AlB2-type yttrium diboride, under uniaxial strain of +2% in the [11-20] direction by LDA => density of states N(E) averaged over approximately EF ± 0.2 eV 0.332 states/eV per atom, average vF 5.885 10⁵ m/s, strain energy Es 5.196 meV atom⁻¹, σ_uniaxial (tensile > 0) 7.051 GPa
ScYGaN3 in P3m1 by SCAN => orientationally averaged effective hole mass (harmonic average) 0.665 m_e
MgZnO2 in P-6m2, under uniaxial strain of -1% in the [1-100] direction by PET-OMat-S (machine-learned potential) (remark: without LO-TO splitting) => maximum zone-center phonon frequency (no LO-TO splitting) 495 cm-1
InBSb2 in P-4m2 by LDA => C44 40.19 GPa, ν (Hill average) 0.306, theoretical Vickers hardness (Hv, empirical model) 4.564 GPa, speed of sound (longitudinal, polycrystalline) 4.154 km s⁻¹, transverse sound velocity vt of the polycrystalline aggregate 2.194 km s⁻¹, elastic-constant Debye temperature TD 251.7 K